Computed values

1. InGaZnO₄ with an amorphous structure, O atom (bonded to 1 Ga and 3 Zn; 2.92 Å from the defect) at an O vacancy holding one H (charge +1; as H on metal; the missing O was bonded to 3 In and 1 Zn; nearest metals Zn at 1.8 Å, In at 2.2 Å, In at 2.3 Å, In at 2.5 Å and Zn at 3.0 Å): HSE06 on r2SCAN geometries (remark: such values missed their lab check; a learned potential made the glass; the sign means little, as η is near 1) ¹⁷O NMR quadrupolar coupling parameter C_Q -1.77 MHz